Calculations on Al on Si's site next to interstitial H in HfSiO4 (I41/amd) (in its lowest form at each charge) with HSEsol (remark: not checked against measurements) yield a charge-state transition level (0/+1) referenced to the VBM of 0.21 eV, a pressure coefficient of ε(+1/0) − EV of -2 meV/GPa and a pressure coefficient of the (+1/0) transition level relative to the conduction band, as depth below the CBM of 25 meV/GPa.
With r2SCAN, we obtain for the point defect Co_Mg in MgO (magnesium oxide) (net spin 2 μB at charge +1 and 3 μB at charge 0, in a metastable form at charge +1) (remark: a lower electronic state was found; this method missed its lab check) a charge-state transition level (0/+1) referenced to the VBM of 1.11 eV and a donor ionization energy (0/+1) of 4.59 eV.
With HSE06, we obtain for the (Hf_La–V_La) defect complex in hexagonal La₂O₃ (in its lowest form at each charge) (remark: not checked against measurements) a charge-state transition level (-3/-2) referenced to the VBM of 5.07 eV.
With DD-RSH-CAM, we obtain for Zr on Ga's site in Ga3AlP4 (P-43m) (an ordered alloy) (remark: less sure for a partly filled d or f shell; a charge may not be stable; this method missed its lab check) an acceptor ionization energy (-1/0) of 2.27 eV and a charge-state transition level (-1/0) under the CBM of 0.10 eV.
With HSE06, we obtain for the (Sb_Si–Nᵢ) defect complex in Si (in its lowest form at each charge) a charge-state transition level (+1/+2) referenced to the VBM of 0.17 eV, a pressure coefficient of ε(+2/+1) − EV of -10 meV/GPa and a pressure coefficient of the (+2/+1) transition level relative to the conduction band, as depth below the CBM of -8 meV/GPa.
Calculations on the point defect Bᵢ in MgZn₃Se₄ (magnesium zinc selenide) (P-43m, cubic) (an ordered alloy) with r2SCAN with HSE06 band edges (remark: a lower state may be missing; an unsure finite-size correction; the host's gap may be too narrow) yield a charge-state transition level (+1/+3) referenced to the VBM of 0.91 eV and a charge-state transition level (+1/+3) under the CBM of 1.73 eV.
With PBEsol on r2SCAN geometries, we obtain for an extra Ir atom in amorphous SiOₓ with x = 1.75 (mean over cells' lowest sites) (remark: not checked against measurements; the glass is a bond-switching model) a charge-state transition level (-1/+1) referenced to the VBM of 1.91 eV.
With HISS, we obtain for the (Si_N–Hᵢ) defect complex in beta-Si₃N₄ (on the N site with 3 Si neighbours at a mean 1.74 Å, net spin 0 μB at charge +2 and 1 μB at charge +1, in a metastable form at charge +2) (remark: one charge is never the lowest (negative U); the pair isn't bound at some charges; this method missed its lab check) a charge-state transition level (+1/+2) referenced to the VBM of 1.92 eV and a charge-state transition level (+1/+2) under the CBM of 4.71 eV.
With DD-r2SCAN, we obtain for the (N_O–V_In) defect complex in bixbyite In₂O₃ (Ia-3, cubic) (on the In site with 6 O neighbours at a mean 2.19 Å, net spin 0 μB at charge +2 and 1 μB at charge +1) (remark: it has rearranged away from the named sites; one charge is never the lowest (negative U)) a charge-state transition level (+1/+2) referenced to the VBM of 2.70 eV and a charge-state transition level (+1/+2) under the CBM of 0.82 eV.
With r2SCAN with HSE06 band edges, we obtain for the point defect Oᵢ in Al₈SbAs₇ (F-43m, cubic) (an ordered alloy) (remark: a lower state may be missing) a charge-state transition level (-1/+1) referenced to the VBM of 0.34 eV, a charge-state transition level (-1/+1) under the CBM of 1.31 eV, a charge-state transition level (-2/-1) referenced to the VBM of 0.62 eV and a charge-state transition level (-2/-1) under the CBM of 1.04 eV.
With dielectric-dependent range-separated hybrid r2SCAN, we obtain for substitutional Fe on the Mo site next to Te vacancy in freestanding 2H-MoTe₂ monolayer (remark: the defect holds the carrier little better than the perfect sheet does; a charge is only barely stable; such values missed their lab check) a charge-state transition level (-2/-1) referenced to the VBM of 1.81 eV, a charge-state transition level (-2/-1) under the CBM of 0.10 eV and a charge-state transition energy E(-1/-2) on the absolute vacuum scale of -3.59 eV.
With r2SCAN+rVV10, we obtain for substitutional Ru on the Mo site with an adjacent H adatom in freestanding single-layer 2H-MoS₂ (remark: such values missed their lab check) a charge-state transition level (0/+1) referenced to the VBM of 0.83 eV, a donor ionization energy (0/+1) of 0.94 eV, a charge-state transition energy E(+1/0) on the absolute vacuum scale of -5.33 eV, an acceptor ionization energy (-1/0) of 1.68 eV, a charge-state transition level (-1/0) under the CBM of 0.09 eV and a charge-state transition energy E(0/-1) on the absolute vacuum scale of -4.48 eV.
Calculations on interstitial O in amorphous In-Ga-Zn oxide (In:Ga:Zn = 3:1:2) (at a site where it rests at charge 0 as a peroxide ion, with O bonded to Zn at 1.93 Å, In at 2.44 Å, and O bonded to In at 2.27 Å, In at 2.31 Å, In at 2.32 Å) with HSE06 (relaxed in HSE06) (remark: a learned potential made the glass; not checked against measurements, and a related check on crystals missed; one site in one model; includes a lasting rearrangement of the glass) yield a charge-state transition level (-2/0) referenced to the VBM of 1.27 eV.
With G0W0 from r2SCAN + r2SCAN relaxation energies, we obtain for the point defect Pᵢ in zincblende ZnS (remark: a lower state may be missing; an unsure finite-size correction; a charge may not be stable; the host's gap may be too narrow; not converged with the cell's size; not checked against measurements) a charge-state transition level (+2/+3) referenced to the VBM of 0.76 eV.
With r2SCAN, we obtain for an extra Rh atom in amorphous GeO2 (mean over cells' lowest sites) (remark: not checked against measurements; a learned potential made the glass) a charge-state transition level (+2/+3) referenced to the VBM of 0.27 eV, a charge-state transition level (+1/+2) referenced to the VBM of 1.43 eV, a charge-state transition level (0/+1) referenced to the VBM of 2.46 eV and an acceptor ionization energy (-1/0) of 3.44 eV.
With HSE06, we obtain for Nb on Al's site in AlSb (F-43m) (remark: spin-orbit coupling matters here, and is left out; less sure for a partly filled d or f shell) an acceptor ionization energy (-1/0) of 1.41 eV and a charge-state transition level (-1/0) under the CBM of 0.35 eV.
With r2SCAN with HSE06 band edges, we obtain for the point defect Tiᵢ in InAl₃P₄ (indium aluminum phosphide) (P-43m, cubic) (an ordered alloy) (remark: a lower state may be missing; less sure for a partly filled d or f shell; a charge may not be stable; an unsure finite-size correction; the host's gap may be too narrow) a charge-state transition level (+3/+4) referenced to the VBM of 0.28 eV and a charge-state transition level (+3/+4) under the CBM of 2.12 eV.
With DD-r2SCAN, we obtain for the (Ge_Si–Mg_Si) defect complex in alpha-quartz SiO₂ (in its lowest form at each charge) (remark: not checked against measurements) a charge-state transition level (-2/-1) referenced to the VBM of 4.88 eV, a pressure coefficient of ε(-1/-2) − EV of -5 meV/GPa and a pressure coefficient of the (-1/-2) transition level relative to the conduction band, as depth below the CBM of 134 meV/GPa.
Calculations on the point defect Ptᵢ in fluorite CaF₂ with DD-RSH-CAM (remark: a lower state may be missing; the guest may have taken a host atom's site; spin-orbit coupling matters here, and is left out; less sure for a partly filled d or f shell; the host's gap may be too wide; this method missed its lab check) yield a charge-state transition level (+2/+3) referenced to the VBM of 5.10 eV and a charge-state transition level (+2/+3) under the CBM of 8.24 eV.
Calculations on the point defect Wᵢ in Si₂CN₄ (Aea2, orthorhombic) with DD-RSH-CAM (remark: a lower state may be missing; spin-orbit coupling matters here, and is left out; less sure for a partly filled d or f shell; this method missed its lab check) yield a charge-state transition level (+1/+2) referenced to the VBM of 2.15 eV, a charge-state transition level (+1/+2) under the CBM of 5.31 eV, a charge-state transition level (0/+1) referenced to the VBM of 3.10 eV, a donor ionization energy (0/+1) of 4.36 eV, an acceptor ionization energy (-1/0) of 4.96 eV and a charge-state transition level (-1/0) under the CBM of 2.49 eV.
With r2SCAN, we obtain for an extra Ga atom in hydrogenated amorphous silicon carbonitride (SiCN:H) with 21% H (mean over cells' lowest sites) (remark: not checked against measurements; the glass is a bond-switching model; the guest binds to a flaw of the glass in some cells; inside a band) a charge-state transition level (+1/+3) referenced to the VBM of -0.14 eV.
Calculations on the point defect Asᵢ in rhombohedral Bi₂Se₃ with HSE06 (remark: a lower state may be missing; spin-orbit coupling matters here, and is left out; the guest may have taken a host atom's site; this method missed its lab check) yield a charge-state transition level (+1/+3) referenced to the VBM of 0.77 eV and a charge-state transition level (+1/+3) under the CBM of 0.07 eV.
With HSE06, we obtain for the (As_C–Hᵢ) defect complex in diamond (C) (net spin 0 μB at charge +2 and 1 μB at charge +1) (remark: the pair isn't bound at some charges) a charge-state transition level (+1/+2) referenced to the VBM of 0.70 eV and a charge-state transition level (+1/+2) under the CBM of 4.60 eV.
With HSE06 + a hydrogenic model with r2SCAN's band mass, we obtain for the point defect As_Sn in inverse spinel Zn₂SnO₄ (P4₁22, tetragonal) (remark: the host's gap may be too narrow; this method missed its lab check) a charge-state transition level (0/+1) referenced to the VBM of 3.28 eV and a donor ionization energy (0/+1) of 0.03 eV.
With G0W0 from r2SCAN + r2SCAN relaxation energies, we obtain for Br on F's site in alpha-AlF3 (R-3c) (remark: an unsure finite-size correction; the carriers may be the host's own; a charge may not be stable; the host's gap may be too narrow; not converged with the cell's size; not checked against measurements) a charge-state transition level (+2/+3) referenced to the VBM of 1.07 eV.
With DD-RSH-CAM, we obtain for the point defect Li_Y in YAl₃N₄ (yttrium aluminum nitride) (Cm, monoclinic) (an ordered alloy) (remark: a charge may not be stable) a charge-state transition level (-2/-1) referenced to the VBM of 2.42 eV and a charge-state transition level (-2/-1) under the CBM of 1.84 eV.
With HSE06, we obtain for Cl on O's site next to Nb on Zr's site in monoclinic ZrO2 (P21/c) (in its lowest form at each charge) (remark: not checked against measurements) a charge-state transition level (0/+1) referenced to the VBM of 3.97 eV, a pressure coefficient of ε(+1/0) − EV of 8 meV/GPa and a pressure coefficient of the (+1/0) transition level relative to the conduction band, as depth below the CBM of -11 meV/GPa.
Calculations on Be on Al's site in Al7BN8 (Cm) (an ordered alloy, on the 4b site with 4 N neighbours at a mean 1.90 Å) with G0W0 from r2SCAN + r2SCAN relaxation energies (remark: the host's gap may be too narrow; a doubtful quasiparticle; not converged with the cell's size; not checked against measurements) yield a charge-state transition level (-1/+1) referenced to the VBM of 1.93 eV.
With r2SCAN with HSE06 band edges, we obtain for the point defect Cr_In in InAl₃As₄ (indium aluminum arsenide) (P-43m, cubic) (an ordered alloy) (remark: less sure for a partly filled d or f shell; a charge may not be stable; this method missed its lab check) a charge-state transition level (-2/-1) referenced to the VBM of 1.90 eV and a charge-state transition level (-2/-1) under the CBM of 0.25 eV.
With DD-PBE0 on r2SCAN geometries, we obtain for one excess Pd atom in hydrogenated a-SiCN at 39 at.% H (mean over cells' lowest sites) (remark: not checked against measurements; the glass is a bond-switching model) a charge-state transition level (0/+2) referenced to the VBM of 1.49 eV and an acceptor ionization energy (-1/0) of 4.47 eV.
With DD-r2SCAN, we obtain for the point defect Pb_Al in corundum (Al₂O₃) (in its lowest form at each charge) (remark: not checked against measurements) an acceptor ionization energy (-1/0) of 5.54 eV, a pressure coefficient of ε(0/-1) − EV of 25 meV/GPa and a pressure coefficient of the (0/-1) transition level relative to the conduction band, as depth below the CBM of 25 meV/GPa.
Calculations on the point defect Co_Hf in 1T-HfS₂ with DD-RSH-CAM (remark: less sure for a partly filled d or f shell; a charge may not be stable; this method missed its lab check) yield an acceptor ionization energy (-1/0) of 0.28 eV, a charge-state transition level (-1/0) under the CBM of 1.78 eV, a charge-state transition level (-2/-1) referenced to the VBM of 0.47 eV and a charge-state transition level (-2/-1) under the CBM of 1.59 eV.